{"compound": "m-HfO2", "system": "complex formed by a substitutional Mg impurity at the Hf site and a substitutional Y impurity at the Hf site, charge 0, spin 1/2, about C1 symmetry, nucleus: Hf with 7 O at 2.05 to 2.29 Å, 2.29 Å from the atom with the most spin", "method": "DD-PBE0 on HSE06 geometries", "remark": "the isotropic part lacks core polarization", "A_iso(¹⁷⁷Hf) [MHz]": -7.57, "¹⁷⁷Hf dipolar HFC A_dip (A∥ = A_iso + 2A_dip) [MHz]": 0.34}